Calculated properties

Crystal  Space group  System  Functional  Remark  Result
α-quartz SiO2  P3221  C on O's site next to interstitial H, charge 0, spin 1/2, about C1 symmetry, nucleus: H with 1 C at 1.08 Å, part of the defect, 1.08 Å from the atom with the most spin  HSE06  -  A_iso(¹H) -55.3 MHz; ¹H dipolar hyperfine coupling T (A∥ = a_iso + 2T) -17.9 MHz; net unpaired spin inside the atomic Voronoi polyhedron 0.068 electrons; s-orbital spin population in the atom's PAW sphere -0.013 electrons; p-orbital spin population in the atom's PAW sphere 0.006 electrons
reaction 2 MoOCl3(g) + 2 SiH4(g) → Mo(s) + MoO2Cl2(g) + 2 SiCl2(g) + 4 H2(g)  -  -  rev-vdW-DF2  this method missed its lab check, putting depositions too far uphill  reaction energy without zero-point or thermal corrections -0.06 eV; reaction free energy at 200 °C with each gas at 1 bar -1.77 eV; reaction free energy at 300 °C with each gas at 1 bar -2.09 eV; reaction free energy at 400 °C with each gas at 1 bar -2.41 eV
atomic argon (one atom) on a free-standing pristine two-layer sheet of hexagonal SiO2  -  -  RPBE-D3(0) on r²SCAN+rVV10 geometries  r2SCAN+rVV10 missed its lab check on the few such cases measured  physisorption energy E_phys (negative if exothermic) -0.100 eV; potential energy at the intrapore minimum (free-gas limit taken as zero) 0.235 eV
vacuum-separated Hf0.5Zr0.5O2 (110) slab containing 8 cation planes and constructed from the non-centrosymmetric orthorhombic structure (space group Pca2_1)  -  polar axis c, Hf and Zr in alternate planes, with 1 × (3 O replaced by 2 N) on each face per 37 Å² cell  r²SCAN+rVV10  not checked against measurements  longitudinal surface stress along the 5.06 Å edge of the surface cell (negative if compressive) -3.33 N/m; transverse surface stress (90° to the 5.06 Å cell axis, tensile > 0) 3.20 N/m; magnitude of the shear component of the surface stress along the 5.06 Å axis 0.28 N/m
aqueous-phase deprotonation step [AuCl(H2O)] → [AuCl(OH)]⁻ + H⁺  -  -  ωB97M-V/SMD//B3LYP-D4 with no outer waters and a literature proton hydration energy  this method missed its lab check; the method's mean absolute error on like measurements is 4.1 log units  acidity constant pK_a at 25 °C 5.5; Δ_rG° at 25 °C 31.6 kJ/mol
sublimation Al2(C7H10F6NO2)2(Me)4(s) → Al2(C7H10F6NO2)2(Me)4(g) (C7H10F6NO2 has SMILES COCCNCC([O-])(C(F)(F)F)C(F)(F)F)  -  hypothetical molecular crystal built by substitution into the In analogue's structure, P21/c, 2 f.u. per primitive cell  r²SCAN+rVV10//rev-vdW-DF2  the same calculation in rev-vdW-DF2 missed its lab check on differences between like compounds  static sublimation energy without vibrational contributions 171.0 kJ/mol; ΔH_sub(298 K) 166.3 kJ/mol
shorted BaTiO3 FeCAP (P4mm phase, (001) orientation) with IrO2-terminated SrIrO3(001) on both sides  -  17 cation planes thick, ending in BaO, cubic perovskite SrIrO3 strained to fit the film, abrupt single-domain model, at the interface that the polarization points toward  r²SCAN+rVV10  not checked against measurements  interplanar distance from the film's interfacial cation layer to the nearest electrode plane 2.04 Å; Δz_buckling (first electrode layer) 0.23 Å; net charge of the nearer electrode half by Bader partitioning, normalised to interface area -1.70 e/nm²; average Bader charge per O atom in the film's outermost O layer -1.18 e; maximum protrusion of film oxygen beyond the film's outermost cations -0.14 Å
gaseous ZrEt4⁺  -  doublet, rearranged, cation of: tetraethylzirconium  ωB97X-D3(BJ)  -  minimum interatomic separation between Zr and C 2.162 Å